Relaxed structures from a DFT study of these cases:
- H2 adsorbed on wurtzite CoO(0001) with 5.7 bridging OH per nm² (a model of cobalt's native oxide), carrying the product of Ru(dmbd)(CO)3 → Ru(dmbd)(CO)2* + CO
- the reaction Ru(dmbd)(CO)2* + H2 → Ru(dmbd)(CO)2(H2) (which leaves the surface) on wurtzite CoO(0001) with 5.7 bridging OH per nm² (a model of cobalt's native oxide), carrying the product of Ru(dmbd)(CO)3 → Ru(dmbd)(CO)2* + CO
- the reaction Ru(dmbd)(CO)2* + H2 → RuH(CO)2(dmbd·H)* on wurtzite CoO(0001) with 5.7 bridging OH per nm² (a model of cobalt's native oxide), carrying the product of Ru(dmbd)(CO)3 → Ru(dmbd)(CO)2* + CO
- the reaction Ru(dmbd)(CO)2* + H2 → Ru(dmbd)(CO)(H2)* + CO on wurtzite CoO(0001) with 5.7 bridging OH per nm² (a model of cobalt's native oxide), carrying the product of Ru(dmbd)(CO)3 → Ru(dmbd)(CO)2* + CO

They can include metastable forms and reference structures, such as a clean host or a free molecule. Learned potentials proposed many of the starting structures, and made any amorphous part.

A slab (C7Co48H28O57Ru), relaxed in r2SCAN+rVV10 with the first 40 atoms held:
141
Lattice="12.7368 0 0 -6.3684 11.0304 0 0 0 30" pbc="T T F"
H 1.754 0.906 6.001
H 8.122 0.905 6.001
H 0.161 3.662 6
H 6.529 3.664 6.001
H -1.429 6.42 6.001
H 4.937 6.42 6.001
H -3.023 9.176 6.001
H 3.343 9.178 6.001
O 1.616 0.842 6.953
O 7.983 0.842 6.953
O 4.662 0.851 7.036
O 11.029 0.853 7.035
O 0.023 3.598 6.952
O 3.07 3.609 7.035
O 6.391 3.6 6.953
O 9.437 3.61 7.036
O -1.568 6.356 6.953
O 1.477 6.366 7.036
O 4.799 6.357 6.953
O 7.845 6.368 7.035
O -3.161 9.113 6.953
O -0.115 9.124 7.035
O 3.206 9.114 6.953
O 6.253 9.126 7.036
Co -0.131 1.685 7.573
Co 6.238 1.686 7.574
Co -1.722 4.443 7.574
Co 4.645 4.444 7.574
Co -3.314 7.199 7.574
Co 3.053 7.201 7.574
Co -4.906 9.958 7.574
Co 1.46 9.959 7.574
Co 3.228 1.888 7.74
Co 9.595 1.89 7.74
Co 1.635 4.645 7.739
Co 8.002 4.647 7.74
Co 0.044 7.403 7.741
Co 6.411 7.405 7.74
Co -1.55 10.16 7.74
Co 4.818 10.162 7.739
O 6.336 1.789 9.511
O -0.095 1.89 9.528
O 4.751 4.526 9.518
O -1.625 4.616 9.534
O 3.184 7.304 9.506
O -3.263 7.408 9.507
O 1.58 10.061 9.509
O -4.871 10.19 9.516
O 3.215 1.788 9.708
O 9.516 1.929 9.692
O 1.634 4.54 9.718
O 7.973 4.67 9.705
O 0.047 7.315 9.691
O 6.361 7.42 9.7
O -1.542 10.079 9.694
O 4.766 10.177 9.688
Co 7.936 0.876 10.134
Co 6.37 3.634 10.126
Co 4.771 6.374 10.14
Co -1.665 6.479 10.112
Co 3.179 9.148 10.144
Co -3.267 9.262 10.106
Co 1.495 0.989 10.187
Co -0.054 3.703 10.247
Co 1.65 6.403 10.343
Co 4.816 0.884 10.384
Co 11.09 0.99 10.364
Co 3.231 3.623 10.399
Co 9.557 3.763 10.412
Co 7.95 6.517 10.39
Co 0.05 9.161 10.359
Co 6.345 9.272 10.385
O 8.017 0.676 12.035
O 6.485 3.435 12.029
O 4.845 6.166 12.044
O -1.762 6.568 12.024
O 3.272 8.964 12.04
O -3.351 9.345 12.016
O 1.407 1.123 12.12
O -0.05 3.746 12.208
O 11.007 1.024 12.326
O 1.71 6.375 12.322
O 0.101 9.09 12.344
O 4.9 0.798 12.375
O 3.325 3.516 12.405
O 9.552 3.834 12.416
O 7.908 6.571 12.386
O 6.316 9.307 12.364
Co 5.005 4.421 12.846
Co -0.024 7.205 12.811
Co 3.386 7.22 12.838
Co -3.218 7.577 12.823
Co 1.771 9.959 12.837
Co -4.82 10.303 12.845
Co 3.169 1.625 12.908
Co 6.559 1.69 12.85
Co -0.126 1.95 12.923
Co 9.352 1.903 12.871
Co 1.669 4.494 12.855
Co 7.819 4.661 12.87
Co -1.55 4.832 12.868
Co 6.19 7.41 12.857
Co -1.625 9.929 12.851
Co 4.602 10.129 12.999
O 2.654 0.219 14.19
O -0.622 5.988 14.233
O -2.223 8.603 14.211
O 7.933 2.014 14.263
O 6.382 4.733 14.263
O 4.768 7.491 14.253
O 3.071 10.215 14.288
H 0.084 5.551 14.737
H -3.126 10.723 14.744
C -0.269 1.052 14.757
H 7.781 2.794 14.809
O 1.377 4.149 14.769
H 6.241 5.51 14.815
H -1.62 8.082 14.754
O 5.922 10.9 14.775
H -1.239 3.751 14.87
H 4.66 8.229 14.865
H 2.946 10.961 14.884
H 2.21 4.091 15.248
H -1.617 3.354 15.519
Ru -0.005 2.664 15.634
H 2.633 1.964 16.309
C 1.634 1.832 16.716
H 1.41 0.799 16.961
C -0.993 1.734 17.277
H 12.145 0.738 17.437
H 10.661 1.77 17.351
H 2.931 4.045 17.381
C 1.11 2.913 17.511
H 1.487 5.053 17.564
C -0.279 2.881 17.791
C 1.951 4.108 17.854
H -2.046 4.009 18.224
H -0.569 4.98 18.266
C -0.989 4.001 18.491
H 2.119 4.144 18.935
H -0.929 3.856 19.575

A slab (C8Co48H28O58Ru), relaxed in r2SCAN+rVV10 with the first 40 atoms held:
143
Lattice="12.7368 0 0 -6.3684 11.0304 0 0 0 30" pbc="T T F"
H 1.754 0.906 6.001
H 8.122 0.905 6.001
H 0.161 3.662 6
H 6.529 3.664 6.001
H -1.429 6.42 6.001
H 4.937 6.42 6.001
H -3.023 9.176 6.001
H 3.343 9.178 6.001
O 1.616 0.842 6.953
O 7.983 0.842 6.953
O 4.662 0.851 7.036
O 11.029 0.853 7.035
O 0.023 3.598 6.952
O 3.07 3.609 7.035
O 6.391 3.6 6.953
O 9.437 3.61 7.036
O -1.568 6.356 6.953
O 1.477 6.366 7.036
O 4.799 6.357 6.953
O 7.845 6.368 7.035
O -3.161 9.113 6.953
O -0.115 9.124 7.035
O 3.206 9.114 6.953
O 6.253 9.126 7.036
Co -0.131 1.685 7.573
Co 6.238 1.686 7.574
Co -1.722 4.443 7.574
Co 4.645 4.444 7.574
Co -3.314 7.199 7.574
Co 3.053 7.201 7.574
Co -4.906 9.958 7.574
Co 1.46 9.959 7.574
Co 3.228 1.888 7.74
Co 9.595 1.89 7.74
Co 1.635 4.645 7.739
Co 8.002 4.647 7.74
Co 0.044 7.403 7.741
Co 6.411 7.405 7.74
Co -1.55 10.16 7.74
Co 4.818 10.162 7.739
O 6.334 1.791 9.51
O -0.094 1.891 9.53
O 4.753 4.525 9.518
O -1.622 4.613 9.534
O 3.187 7.303 9.504
O -3.264 7.404 9.506
O 1.58 10.061 9.507
O -4.872 10.189 9.518
O 3.214 1.786 9.709
O 9.523 1.929 9.692
O 1.634 4.539 9.719
O 7.974 4.669 9.705
O 0.044 7.317 9.689
O 6.365 7.422 9.701
O -1.544 10.081 9.693
O 4.769 10.179 9.69
Co 7.938 0.879 10.125
Co 6.373 3.635 10.133
Co 4.776 6.375 10.137
Co -1.665 6.476 10.113
Co 3.18 9.148 10.137
Co -3.267 9.259 10.101
Co 1.495 0.99 10.185
Co -0.054 3.704 10.253
Co 1.649 6.406 10.336
Co 4.818 0.885 10.386
Co 11.094 0.991 10.369
Co 3.233 3.622 10.396
Co 9.559 3.764 10.414
Co 7.951 6.515 10.397
Co 0.049 9.163 10.357
Co 6.345 9.272 10.391
O 8.022 0.681 12.023
O 6.488 3.432 12.034
O 4.847 6.166 12.041
O -1.763 6.554 12.022
O 3.268 8.961 12.033
O -3.349 9.338 12.01
O 1.404 1.126 12.122
O -0.045 3.738 12.217
O 11.024 1.025 12.338
O 1.71 6.379 12.312
O 0.099 9.092 12.34
O 4.903 0.799 12.377
O 3.326 3.513 12.403
O 9.558 3.829 12.413
O 7.909 6.566 12.392
O 6.31 9.31 12.376
Co 5.005 4.423 12.846
Co 1.675 4.501 12.84
Co -0.03 7.204 12.806
Co 3.386 7.216 12.835
Co -3.214 7.57 12.823
Co -1.624 9.927 12.849
Co 1.768 9.964 12.82
Co -4.816 10.301 12.825
Co 3.174 1.622 12.905
Co 6.566 1.69 12.859
Co 9.36 1.905 12.866
Co -0.115 1.952 12.941
Co 7.826 4.652 12.889
Co -1.543 4.825 12.895
Co 6.192 7.404 12.864
Co 4.59 10.127 12.986
O 2.648 0.208 14.18
O -0.628 6.004 14.236
O -2.226 8.605 14.209
O 7.951 1.971 14.259
O 6.374 4.737 14.259
O 4.763 7.492 14.253
O 3.064 10.208 14.284
H 0.073 5.553 14.734
H -3.135 10.703 14.73
C -0.277 1.08 14.76
O 1.369 4.208 14.758
H 6.242 5.502 14.829
H -1.626 8.084 14.756
O 5.862 10.945 14.834
H 7.866 2.726 14.853
H 4.654 8.232 14.862
H 2.931 10.973 14.857
H 2.195 4.187 15.25
H 1.784 8.228 15.339
C -1.691 3.567 15.44
H 1.323 7.641 15.404
Ru 0.001 2.729 15.645
O 9.962 3.929 15.624
H 2.725 1.924 16.232
C 1.741 1.827 16.678
H 1.453 0.805 16.888
C -0.873 1.79 17.345
H 3.106 4.009 17.25
H 12.257 0.786 17.467
H 10.788 1.847 17.481
C 1.268 2.915 17.467
H 1.686 5.047 17.485
C -0.111 2.924 17.818
C 2.146 4.097 17.761
H -1.816 4.089 18.379
H -0.309 5.012 18.374
C -0.748 4.039 18.59
H 2.358 4.136 18.833
H -0.635 3.854 19.664

A slab (C8Co48H28O58Ru), relaxed in r2SCAN+rVV10 with the first 40 atoms held:
143
Lattice="12.7368 0 0 -6.3684 11.0304 0 0 0 30" pbc="T T F"
H 1.754 0.906 6.001
H 8.122 0.905 6.001
H 0.161 3.662 6
H 6.529 3.664 6.001
H -1.429 6.42 6.001
H 4.937 6.42 6.001
H -3.023 9.176 6.001
H 3.343 9.178 6.001
O 1.616 0.842 6.953
O 7.983 0.842 6.953
O 4.662 0.851 7.036
O 11.029 0.853 7.035
O 0.023 3.598 6.952
O 3.07 3.609 7.035
O 6.391 3.6 6.953
O 9.437 3.61 7.036
O -1.568 6.356 6.953
O 1.477 6.366 7.036
O 4.799 6.357 6.953
O 7.845 6.368 7.035
O -3.161 9.113 6.953
O -0.115 9.124 7.035
O 3.206 9.114 6.953
O 6.253 9.126 7.036
Co -0.131 1.685 7.573
Co 6.238 1.686 7.574
Co -1.722 4.443 7.574
Co 4.645 4.444 7.574
Co -3.314 7.199 7.574
Co 3.053 7.201 7.574
Co -4.906 9.958 7.574
Co 1.46 9.959 7.574
Co 3.228 1.888 7.74
Co 9.595 1.89 7.74
Co 1.635 4.645 7.739
Co 8.002 4.647 7.74
Co 0.044 7.403 7.741
Co 6.411 7.405 7.74
Co -1.55 10.16 7.74
Co 4.818 10.162 7.739
O 6.334 1.79 9.511
O -0.093 1.892 9.529
O 4.754 4.525 9.518
O -1.622 4.612 9.534
O 3.189 7.303 9.503
O -3.265 7.403 9.507
O 1.579 10.063 9.507
O -4.873 10.189 9.518
O 3.214 1.786 9.709
O 9.522 1.929 9.693
O 1.635 4.539 9.718
O 7.974 4.669 9.705
O 0.044 7.318 9.689
O 6.364 7.422 9.701
O -1.546 10.08 9.693
O 4.769 10.18 9.69
Co 7.937 0.879 10.13
Co 6.373 3.634 10.134
Co 4.776 6.374 10.139
Co -1.665 6.475 10.11
Co 3.179 9.149 10.133
Co -3.269 9.258 10.103
Co 1.495 0.989 10.185
Co -0.054 3.704 10.253
Co 1.65 6.406 10.332
Co 4.817 0.884 10.386
Co 11.094 0.992 10.366
Co 3.233 3.622 10.397
Co 9.559 3.764 10.416
Co 7.949 6.514 10.398
Co 0.048 9.164 10.356
Co 6.345 9.271 10.393
O 8.021 0.677 12.027
O 6.489 3.433 12.036
O 4.843 6.166 12.043
O -1.76 6.551 12.02
O 3.264 8.96 12.029
O -3.351 9.337 12.013
O 1.405 1.129 12.122
O -0.045 3.738 12.216
O 11.024 1.027 12.335
O 1.707 6.378 12.308
O 0.097 9.093 12.338
O 4.902 0.797 12.378
O 3.327 3.514 12.403
O 9.56 3.829 12.415
O 7.906 6.565 12.394
O 6.309 9.31 12.375
Co 5.006 4.424 12.848
Co 1.674 4.5 12.839
Co -0.028 7.207 12.801
Co 3.38 7.218 12.832
Co -3.214 7.564 12.814
Co 1.768 9.96 12.829
Co -4.819 10.304 12.826
Co 3.174 1.623 12.905
Co 6.565 1.689 12.859
Co 9.36 1.903 12.868
Co -0.115 1.952 12.941
Co 7.829 4.651 12.892
Co -1.539 4.826 12.899
Co 6.186 7.402 12.87
Co -1.628 9.925 12.851
Co 4.59 10.128 12.976
O 2.649 0.211 14.181
O -0.622 6.014 14.235
O -2.225 8.592 14.209
O 7.95 1.973 14.26
O 6.376 4.736 14.26
O 4.747 7.497 14.254
O 3.073 10.204 14.279
H 0.08 5.571 14.74
H -1.617 8.063 14.74
H -3.137 10.711 14.737
C -0.275 1.079 14.758
O 1.371 4.206 14.756
H 6.25 5.501 14.833
H 4.617 8.245 14.848
O 5.874 10.943 14.831
H 7.865 2.728 14.853
H 2.942 10.957 14.867
H 2.199 4.177 15.246
H -4.645 8.292 15.311
C -1.692 3.573 15.433
H 7.357 8.42 15.368
Ru -0.002 2.731 15.642
O 9.961 3.937 15.618
H 2.718 1.92 16.238
C 1.732 1.826 16.681
H 1.441 0.805 16.89
C -0.883 1.795 17.339
H 3.101 4.003 17.258
H 12.243 0.79 17.463
H 10.777 1.855 17.47
C 1.259 2.914 17.469
H 1.683 5.045 17.488
C -0.121 2.927 17.815
C 2.14 4.094 17.766
H -1.823 4.101 18.364
H -0.31 5.013 18.379
C -0.758 4.042 18.586
H 2.348 4.132 18.839
H -0.657 3.851 19.66

A slab (C8Co48H26O58Ru), relaxed in r2SCAN+rVV10 with the first 40 atoms held:
141
Lattice="12.7368 0 0 -6.3684 11.0304 0 0 0 30" pbc="T T F"
H 1.754 0.906 6.001
H 8.122 0.905 6.001
H 0.161 3.662 6
H 6.529 3.664 6.001
H -1.429 6.42 6.001
H 4.937 6.42 6.001
H -3.023 9.176 6.001
H 3.343 9.178 6.001
O 1.616 0.842 6.953
O 7.983 0.842 6.953
O 4.662 0.851 7.036
O 11.029 0.853 7.035
O 0.023 3.598 6.952
O 3.07 3.609 7.035
O 6.391 3.6 6.953
O 9.437 3.61 7.036
O -1.568 6.356 6.953
O 1.477 6.366 7.036
O 4.799 6.357 6.953
O 7.845 6.368 7.035
O -3.161 9.113 6.953
O -0.115 9.124 7.035
O 3.206 9.114 6.953
O 6.253 9.126 7.036
Co -0.131 1.685 7.573
Co 6.238 1.686 7.574
Co -1.722 4.443 7.574
Co 4.645 4.444 7.574
Co -3.314 7.199 7.574
Co 3.053 7.201 7.574
Co -4.906 9.958 7.574
Co 1.46 9.959 7.574
Co 3.228 1.888 7.74
Co 9.595 1.89 7.74
Co 1.635 4.645 7.739
Co 8.002 4.647 7.74
Co 0.044 7.403 7.741
Co 6.411 7.405 7.74
Co -1.55 10.16 7.74
Co 4.818 10.162 7.739
O 6.335 1.79 9.511
O -0.094 1.891 9.529
O 4.754 4.525 9.518
O -1.623 4.613 9.534
O 3.188 7.304 9.503
O -3.264 7.403 9.507
O 1.58 10.062 9.507
O -4.873 10.189 9.517
O 3.214 1.787 9.709
O 9.522 1.929 9.693
O 1.634 4.54 9.719
O 7.975 4.669 9.705
O 0.043 7.316 9.689
O 6.364 7.421 9.701
O -1.544 10.081 9.693
O 4.769 10.18 9.69
Co 7.938 0.878 10.129
Co 6.373 3.634 10.132
Co 4.775 6.374 10.139
Co -1.666 6.475 10.115
Co 3.18 9.149 10.136
Co -3.267 9.258 10.1
Co 1.494 0.99 10.185
Co -0.054 3.704 10.252
Co 1.649 6.406 10.335
Co 4.818 0.885 10.385
Co 11.093 0.991 10.368
Co 3.233 3.622 10.397
Co 9.559 3.764 10.416
Co 7.95 6.514 10.397
Co 0.049 9.162 10.354
Co 6.345 9.271 10.391
O 8.021 0.676 12.026
O 6.489 3.432 12.034
O 4.844 6.166 12.043
O -1.764 6.553 12.025
O 3.269 8.962 12.03
O -3.349 9.338 12.009
O 1.404 1.126 12.121
O -0.043 3.74 12.216
O 11.024 1.025 12.337
O 1.709 6.381 12.311
O 0.098 9.092 12.337
O 4.902 0.799 12.377
O 3.326 3.514 12.402
O 9.561 3.827 12.415
O 7.908 6.565 12.392
O 6.311 9.309 12.375
Co 5.006 4.422 12.846
Co 1.675 4.503 12.839
Co -0.028 7.207 12.805
Co 3.384 7.22 12.834
Co -3.216 7.57 12.822
Co -1.626 9.927 12.846
Co 1.768 9.959 12.826
Co -4.817 10.301 12.825
Co 3.173 1.622 12.904
Co 6.566 1.689 12.859
Co 9.359 1.902 12.869
Co -0.116 1.953 12.939
Co 7.828 4.651 12.889
Co -1.54 4.826 12.899
Co 6.19 7.403 12.864
Co 4.592 10.127 12.988
O 2.649 0.207 14.179
O -0.621 6.01 14.235
O -2.227 8.604 14.208
O 7.949 1.973 14.26
O 6.376 4.736 14.258
O 4.76 7.495 14.252
O 3.067 10.204 14.28
H 0.081 5.568 14.74
H -3.135 10.702 14.728
C -0.277 1.08 14.756
O 1.373 4.203 14.756
H 6.244 5.5 14.83
H -1.626 8.081 14.752
O 5.862 10.945 14.829
H 7.863 2.729 14.852
H 4.644 8.233 14.861
H 2.933 10.958 14.866
H 2.2 4.173 15.245
C -1.689 3.572 15.438
Ru 0.001 2.729 15.643
O 9.965 3.935 15.624
H 2.722 1.918 16.231
C 1.738 1.821 16.676
H 1.447 0.799 16.883
H 3.099 4.006 17.241
C -0.878 1.787 17.339
H 12.25 0.782 17.459
H 10.783 1.845 17.473
C 1.265 2.908 17.466
H 1.681 5.04 17.502
C -0.115 2.918 17.816
C 2.145 4.088 17.763
H -1.82 4.083 18.377
H -0.312 5.004 18.376
C -0.752 4.031 18.59
H 2.368 4.115 18.833
H -0.64 3.844 19.663

A slab (Co48H16O56), relaxed in r2SCAN+rVV10 with the first 40 atoms held:
120
Lattice="12.7368 0 0 -6.3684 11.0304 0 0 0 30" pbc="T T F"
H 1.754 0.906 6.001
H 8.122 0.905 6.001
H 0.161 3.662 6
H 6.529 3.664 6.001
H -1.429 6.42 6.001
H 4.937 6.42 6.001
H -3.023 9.176 6.001
H 3.343 9.178 6.001
O 1.616 0.842 6.953
O 7.983 0.842 6.953
O 4.662 0.851 7.036
O 11.029 0.853 7.035
O 0.023 3.598 6.952
O 3.07 3.609 7.035
O 6.391 3.6 6.953
O 9.437 3.61 7.036
O -1.568 6.356 6.953
O 1.477 6.366 7.036
O 4.799 6.357 6.953
O 7.845 6.368 7.035
O -3.161 9.113 6.953
O -0.115 9.124 7.035
O 3.206 9.114 6.953
O 6.253 9.126 7.036
Co -0.131 1.685 7.573
Co 6.238 1.686 7.574
Co -1.722 4.443 7.574
Co 4.645 4.444 7.574
Co -3.314 7.199 7.574
Co 3.053 7.201 7.574
Co -4.906 9.958 7.574
Co 1.46 9.959 7.574
Co 3.228 1.888 7.74
Co 9.595 1.89 7.74
Co 1.635 4.645 7.739
Co 8.002 4.647 7.74
Co 0.044 7.403 7.741
Co 6.411 7.405 7.74
Co -1.55 10.16 7.74
Co 4.818 10.162 7.739
O 6.338 1.787 9.514
O -0.098 1.896 9.523
O 4.761 4.554 9.521
O 3.191 7.305 9.494
O -3.274 7.409 9.509
O 1.588 10.037 9.523
O -4.878 10.176 9.516
O -1.609 4.599 9.55
O 3.233 1.788 9.699
O 9.505 1.914 9.698
O 1.636 4.526 9.697
O 7.986 4.66 9.705
O -0.033 7.341 9.667
O 6.345 7.418 9.702
O -1.556 10.082 9.697
O 4.728 10.151 9.702
Co 7.924 0.851 10.145
Co 1.518 0.983 10.13
Co 6.369 3.64 10.125
Co -1.695 6.466 10.147
Co -3.27 9.256 10.125
Co 1.604 6.424 10.235
Co 4.751 6.39 10.211
Co 3.157 9.099 10.232
Co 11.08 0.968 10.319
Co -0.032 3.712 10.268
Co 4.823 0.881 10.395
Co 3.244 3.629 10.375
Co 9.565 3.751 10.417
Co 7.935 6.513 10.382
Co 0.036 9.165 10.377
Co 6.328 9.265 10.385
O 6.475 3.445 12.027
O -3.375 9.357 12.039
O 7.986 0.655 12.05
O 1.422 1.155 12.067
O 4.803 6.222 12.107
O 1.555 6.446 12.137
O -1.821 6.508 12.062
O 3.254 8.836 12.131
O 0.086 3.779 12.286
O 4.869 0.794 12.392
O 10.96 0.962 12.36
O 3.336 3.507 12.368
O 9.569 3.803 12.424
O 7.89 6.569 12.37
O 0.075 9.103 12.361
O 6.31 9.369 12.372
Co -0.223 1.946 12.485
Co 6.525 1.699 12.849
Co -0.079 7.205 12.813
Co -3.249 7.572 12.831
Co 1.776 9.925 12.846
Co -4.828 10.364 12.825
Co 3.165 1.654 12.909
Co 9.289 1.895 12.891
Co 4.995 4.454 12.858
Co 1.787 4.621 12.872
Co 7.821 4.662 12.866
Co -1.525 4.784 12.898
Co 6.184 7.441 12.868
Co -1.644 9.925 12.872
Co 4.558 10.072 12.93
Co 3.244 7.088 13.084
O 2.52 0.331 14.215
O -0.581 5.917 14.232
O -2.263 8.601 14.216
O 7.881 2.014 14.272
O 6.386 4.75 14.257
O 2.606 5.61 14.336
O 4.896 7.585 14.307
O 3.112 10.273 14.278
H 9.335 0.026 14.821
H 7.735 2.786 14.831
H 6.262 5.535 14.805
H 0.135 5.609 14.8
H -1.68 8.115 14.81
H -3.293 10.878 14.837
H 4.828 8.307 14.939
H 3.222 5.233 14.973

A slab (Co48H16O56), relaxed in r2SCAN+rVV10 with the first 40 atoms held:
120
Lattice="12.7368 0 0 -6.3684 11.0304 0 0 0 30" pbc="T T F"
H 1.754 0.906 6.001
H 8.122 0.905 6.001
H 0.161 3.662 6
H 6.529 3.664 6.001
H -1.429 6.42 6.001
H 4.937 6.42 6.001
H -3.023 9.176 6.001
H 3.343 9.178 6.001
O 1.616 0.842 6.953
O 7.983 0.842 6.953
O 4.662 0.851 7.036
O 11.029 0.853 7.035
O 0.023 3.598 6.952
O 3.07 3.609 7.035
O 6.391 3.6 6.953
O 9.437 3.61 7.036
O -1.568 6.356 6.953
O 1.477 6.366 7.036
O 4.799 6.357 6.953
O 7.845 6.368 7.035
O -3.161 9.113 6.953
O -0.115 9.124 7.035
O 3.206 9.114 6.953
O 6.253 9.126 7.036
Co -0.131 1.685 7.573
Co 6.238 1.686 7.574
Co -1.722 4.443 7.574
Co 4.645 4.444 7.574
Co -3.314 7.199 7.574
Co 3.053 7.201 7.574
Co -4.906 9.958 7.574
Co 1.46 9.959 7.574
Co 3.228 1.888 7.74
Co 9.595 1.89 7.74
Co 1.635 4.645 7.739
Co 8.002 4.647 7.74
Co 0.044 7.403 7.741
Co 6.411 7.405 7.74
Co -1.55 10.16 7.74
Co 4.818 10.162 7.739
O 6.328 1.805 9.521
O -0.095 1.903 9.523
O 4.76 4.555 9.509
O 3.193 7.297 9.5
O -3.264 7.394 9.512
O 1.578 10.048 9.52
O -4.872 10.161 9.516
O -1.611 4.596 9.552
O 3.223 1.753 9.684
O 9.498 1.913 9.696
O 1.627 4.546 9.699
O 7.963 4.651 9.709
O 0.005 7.326 9.68
O 6.354 7.418 9.699
O -1.55 10.068 9.697
O 4.739 10.162 9.699
Co 7.909 0.862 10.147
Co 1.509 0.967 10.133
Co -1.674 6.464 10.139
Co -3.264 9.243 10.126
Co 6.344 3.649 10.186
Co 4.764 6.38 10.209
Co 3.158 9.111 10.188
Co 11.079 0.98 10.314
Co 3.242 3.611 10.317
Co -0.03 3.716 10.274
Co 1.631 6.424 10.303
Co 4.824 0.871 10.388
Co 9.551 3.753 10.405
Co 7.936 6.506 10.384
Co 0.042 9.155 10.381
Co 6.332 9.26 10.386
O -3.373 9.341 12.04
O 7.96 0.673 12.054
O 1.387 1.119 12.068
O 6.383 3.485 12.089
O 4.853 6.206 12.092
O -1.779 6.516 12.057
O 3.23 8.878 12.087
O 1.634 6.427 12.236
O 3.318 3.422 12.267
O 0.097 3.792 12.305
O 4.868 0.769 12.384
O 10.942 0.988 12.353
O 9.545 3.818 12.411
O 7.904 6.571 12.375
O 0.083 9.077 12.37
O 6.293 9.362 12.37
Co -0.232 1.958 12.483
Co 1.847 4.57 12.832
Co -0.041 7.179 12.834
Co -3.227 7.558 12.83
Co 1.763 9.944 12.84
Co -4.836 10.335 12.828
Co 3.15 1.61 12.88
Co 6.496 1.725 12.852
Co 9.267 1.916 12.885
Co 7.786 4.669 12.881
Co -1.54 4.776 12.879
Co 6.19 7.424 12.863
Co -1.638 9.908 12.869
Co 4.547 10.101 12.897
Co 4.887 4.462 13.037
Co 3.346 7.165 13.055
O 3.199 5.301 14.113
O 2.515 0.305 14.21
O -0.615 5.896 14.248
O -2.252 8.592 14.221
O 7.864 2.036 14.269
O 6.431 4.778 14.323
O 4.868 7.666 14.308
O 3.115 10.273 14.271
H 9.343 0.022 14.82
H 7.715 2.815 14.82
H -1.666 8.103 14.809
H -3.288 10.854 14.824
H 0.019 5.526 14.87
H 6.358 5.55 14.895
H 4.797 8.458 14.853
H 3.235 5.363 15.07
